DFT results

According to HSE06 on r2SCAN geometries, an O atom (bonded to 4 In; to 3 In and 1 Ga without the defect; 2.97 Å from the defect) at interstitial H (charge -1; as H on metal; nearest metals In at 1.7 Å, Zn at 2.7 Å, In at 2.7 Å, Zn at 3.9 Å and Ga at 3.9 Å) in amorphous InGaZnO4 of low density (5.53 g/cm³) (remark: such values missed their lab check; a learned potential made the glass; usually not the lowest form at this charge; includes a lasting rearrangement of the glass) has a C_Q(¹⁷O) of -3.51 MHz.
At the r2SCAN+rVV10 level, bis(ethylbenzene)molybdenum adsorbed on a full inhibitor layer of bis(dimethylamino)dimethylsilane (bound by SiMe2(NMe2)2 + H* → SiC4H12N* + C2H7N; 2.1 per nm²), less one molecule per cell, on a-SiO2 (4.1 OH/nm²) (1.45 nm² cell) (remark: not checked against measurements; one patch of a glass that a learned potential made; the reference layer relaxed to a lower form; the slab has a lower form) shows a molecular adsorption energy (negative if bound) of -0.92 eV.